DFT results

formula	space group	case	measured	functional	remark	result
V2Sn	I4/mmm	-	-	LDA	-	average DOS within approximately ±0.2 eV of the Fermi level 0.714 states/eV per atom; Fermi-surface average of v_F 3.098 10⁵ m/s
tetragonal strontium hafnate (SrHfO3)	P4mm, tetragonal	-	SrHfO3 (monoclinic): formation enthalpy = -1827 kJ/mol	SevenNet-0 (machine-learned potential)	doubtful	formation enthalpy -3.40 eV/atom
orthorhombic CoPd	Pmma, orthorhombic	-3% biaxial strain in the (001) plane	unstrained CoPd (phase not stated): ordered moment = 1.97 μB (for Co, neutron diffraction)	MS2	-	average DOS within approximately ±0.2 eV of the Fermi level 0.605 states/eV per atom; Fermi-surface average of v_F 4.247 10⁵ m/s; near-E_F spin polarization -54.33 %; largest single-site spin moment (m_max) 2.014 Bohr magnetons
cubic Hf6SnSi	Pm-3, cubic	on the lattice of Hf6WSi	-	MS-PBEl	-	average DOS within approximately ±0.2 eV of the Fermi level 1.109 states/eV per atom
orthorhombic MgBeSnPbP4	Aem2, orthorhombic	-	-	PET-OMAD-S+D3(BJ) (machine-learned potential)	-	B_0 64 GPa
hexagonal NbCo2	P6_3/mmc, hexagonal	-1.5% uniaxial strain along [0001], other dimensions held	unstrained NbCo2 (MgCu2 type, Fd-3m): band gap = 0 eV (a metal, no gap)	HSE06	-	calculated band gap 0.00 eV
Y3Ta2N5O2	I4/mmm	at 10 GPa	-	r2SCAN	-	electron effective mass 0.16 mₑ
tetragonal Ba2Y2O4IBr	P4mm, tetragonal	-	-	r2SCAN	doubtful: two programs disagree under PBEsol	directional harmonic mean hole mass ⟨1/m_h*⟩⁻¹ 2.700 mₑ
tetragonal Sc3TiPd4	I4/mmm, tetragonal	-2% biaxial strain in the (001) plane	-	PET-MAD-S 1.6 (machine-learned potential)	-	volume 17.1 A^3/atom
Pd2CuSb	Immm	-	-	PET-OMat-S (machine-learned potential)	doubtful	formation enthalpy -0.31 eV/atom
monoclinic FeCr2Te4	C2/m, monoclinic	-	-	MS0	-	magnetic moment per atom 1.18 μB per atom
cubic Li2MoSe4	Fd-3m, cubic	-	-	PBEsol+U	-	min. optical phonon freq. at Γ (imag. as negative) 45.00 1/cm
orthorhombic Sr3Ni2O5	Immm, orthorhombic	-	-	r2SCAN	-	magnetic moment per atom 0.08 μB per atom
tetragonal K2ZrI4Br2	I4/m, tetragonal	-	-	HSE06	-	density 3.713 g/cm³; average distance from each atom to its closest neighbor 2.953 angstrom; a-axis length 8.157 angstrom; c-axis length 11.25 angstrom; I-site bond distance averaged over the first neighbor shell 2.878 angstrom
Co3Pd2Si5	P4/mmm	-	-	PBEsol	-	min. optical phonon freq. at Γ (imag. as negative) 32.83 1/cm
tetragonal Na2NbBr4I2	I4/mmm, tetragonal	-	-	SOGGA	-	volume 31.3 A^3/atom